CaPtSiGe2 [I4mm] by WC => mean density of states in a window of roughly ±0.2 eV centred on E_F 0.326 states/eV per atom
NbPtSi (001) surface [Pnma], slab thickness = 14.7 Å by LDA => E_vac − E_F 4.53 eV
SrSc4Ni5 (110) surface [P4/mmm], slab thickness = 9.0 Å by r²SCAN => mean density of states in a window of roughly ±0.2 eV centred on E_F 0.652 states/eV per atom
LiLaC2O6 [C2/c], neutral Li_{La}, cell size N_atoms = 40 by r²SCAN => net spin magnetic moment per cell 2 μB, maximum atom-resolved spin moment 0.199 μB
Pt3Al [Pm-3m], Cd substituting for Al, 1 in 8 by r²SCAN => unit cell dimension a 3.904 angstrom, ⟨d⟩ from the doped site to its 12 NNs 2.818 angstrom, change in cell volume per atom 1.163 %
SrCaPd4Sn2 [P-6m2], In substituting for Sn, 1 in 8 by PBEsol => mean density of states in a window of roughly ±0.4 eV centred on E_F 0.481 states/eV per atom
Hf2RuAu6 [C2/m] by r²SCAN => mean density of states in a window of roughly ±0.2 eV centred on E_F 0.347 states/eV per atom
Cu2AsO4 [I41/amd] by r²SCAN => unit cell dimension a 5.616 angstrom, unit-cell parameter c 10.12 angstrom